crystal; case; method; remark; quadrupole coupling C_Q of ⁷¹Ga [MHz]
amorphous InGaZnO₄ with a low mass density of 4.75 g cm⁻³; "Ga atom (bonded to 4 O; 3.24 Å from the defect) at an O vacancy holding one H (charge +1; as H on metal; the missing O was bonded to 2 In, 1 Ga and 1 Zn; nearest metals Zn at 2.1 Å, Ga at 2.2 Å, In at 2.6 Å, In at 2.7 Å and Ga at 3.3 Å)"; LAK on r2SCAN geometries; "such values missed their lab check; a learned potential made the glass"; -18.0